With r2SCAN+U, we obtain for AuNiO2 [P6_3/mmc] an on-site magnetic moment m_Ni of 1.41 Bohr magnetons, an on-site magnetic moment m_Au of -0.14 Bohr magnetons and an on-site magnetic moment m_O of -0.07 Bohr magnetons.